DFT results

| Crystal | Symmetry | Theory | Remark | Formation energy per atom [eV per atom] |
|---|---|---|---|---|
| ordered Sn1.5Ge0.5SiN4 | Pm, monoclinic | r2SCAN | doubtful: two programs disagree under PBEsol | -0.29 |